- bare Ru(0001) versus hydroxylated monoclinic HfO2(-111), with 2.3 terminal OH and 2.3 bridging OH per nm², initial uptake of bis(cyclopentadienyl)ruthenium with no inhibitor, precursor pressure of 10 Pa: transition-state theory on optB88-vdW//r2SCAN+rVV10 (no better than guessing on published processes) (remark: r2SCAN+rVV10 missed its lab check on sticking probabilities; first steps on ideal surfaces, not a film's selectivity; the reference surface relaxed to a lower form; this approach missed its lab check on selectivity; uptake on Ru(0001) may be too high; uptake on crystalline HfO2 may be too high) log10 of the uptake rate on Ru(0001) over that on crystalline HfO2 (150 °C) 15.7, log10 of the uptake rate on Ru(0001) over that on crystalline HfO2 (250 °C) 13.5, log10 of the uptake rate on Ru(0001) over that on crystalline HfO2 (350 °C) 12.0